Calculated properties

r²SCAN run on HfZrO4 (HZO) in P-1, neutral oxygen monovacancy, under O-rich conditions, 2i site with fractional coordinates 0.05, 0.76, 0.98 finished: E_f = 6.63 eV
r²SCAN run on CoPt2S4 in Imma, neutral Co vacancy, Co-rich finished: E_f = 2.52 eV
r²SCAN run on PdSn in Pnma, neutral palladium monovacancy, Pd-rich regime finished: E_f = 1.46 eV
r²SCAN run on MnAl6 in Cmcm, neutral Mn vacancy, Mn-rich finished: E_f = 1.98 eV
r²SCAN run on monoclinic yttrium oxyhydroxide, neutral yttrium monovacancy, Y-rich regime finished: E_f = 12.39 eV
r²SCAN run on Ti5CuSb3 in P63/mcm, neutral titanium monovacancy, Wyckoff site 6g, x = 0.27, y = 0, z = 0.25, titanium-rich environment finished: E_f = 1.39 eV
r²SCAN run on trigonal V6C5, neutral carbon monovacancy, site 3a at 0.44 0.56 1/3, C-rich finished: E_f = 1.45 eV
r²SCAN run on SrCa2Pd2Pt7 in R-3m, neutral calcium monovacancy, Ca-rich regime finished: E_f = 3.61 eV
r2SCAN+U run on BiNiO3 (bismuth nickelate) in P21/m, neutral oxygen monovacancy, lattice site 2e, (x, y, z) = (0.85, 0.25, 0.03), at the O-rich chemical potential finished: E_f = 1.23 eV
r²SCAN run on Sc2GaN in R-3m, neutral scandium monovacancy, Sc-rich regime finished: E_f = 3.66 eV
r²SCAN run on Cr3GaN in P-4m2, neutral nitrogen monovacancy, N-rich regime finished: E_f = 2.36 eV
r²SCAN run on V5S4 in I4/m, neutral S vacancy, S-rich finished: E_f = 4.00 eV
r²SCAN run on Zn2SnGeAs4 in I-4, neutral zinc monovacancy, 2a site (0, 0, 0), Zn-rich conditions finished: E_f = 2.27 eV
r²SCAN run on Y3Au7Ga4 in C2/m, neutral gallium monovacancy, under Ga-rich conditions, 4i site with fractional coordinates 0.12, 0, 0.84 finished: E_f = 0.92 eV
r²SCAN run on Ca2RuO4 (dicalcium ruthenate) in P21/c, neutral oxygen monovacancy, lattice site 4e, (x, y, z) = (0.04, 0.7, 0.82), at the O-rich chemical potential finished: E_f = 3.83 eV
r2SCAN+U run on trirutile iron tellurate, neutral oxygen monovacancy, under O-rich conditions, 8j site with fractional coordinates 0.31, 0.31, 0.34 finished: E_f = 2.90 eV
r²SCAN run on BaLa2MnS5 in I4/mcm, neutral lanthanum monovacancy, La-rich regime finished: E_f = 7.87 eV
r²SCAN run on Ti4C3O in Cmmm, neutral Ti vacancy, site 4g at 0.26 0 0, Ti-rich finished: E_f = 4.86 eV
r²SCAN run on La6MoO12 in R-3, neutral oxygen monovacancy, Wyckoff site 18f, x = 0.04, y = 0.18, z = 0.89, O-rich chemical potential finished: E_f = 4.62 eV
r2SCAN+rVV10 run on TlSe-type InGaSe2 in I4/mcm, neutral indium monovacancy, In-rich regime (remark: Another defect let the crystal relax to a form that is 35 meV per atom lower, so the crystal is unstable at 0 K, and these numbers are for the undistorted form) finished: E_f = 0.34 eV
r²SCAN run on Zr3GeO8 in I-42m, neutral germanium monovacancy, Ge-rich regime finished: E_f = 9.63 eV
r²SCAN run on ZrNiCu in Cmcm, neutral nickel monovacancy, Ni-rich regime finished: E_f = 1.78 eV
r²SCAN run on Nb3Cr3N in Fd-3m, neutral chromium monovacancy, lattice site 32e, (x, y, z) = (0.2, 0.2, 0.2), at the Cr-rich chemical potential finished: E_f = 2.44 eV
r2SCAN+rVV10 run on HfSe3 (hafnium triselenide) in P21/m, neutral hafnium monovacancy, Hf-rich regime (remark: ends as Se on Hf's site beside a vacancy of Se) finished: E_f = 6.23 eV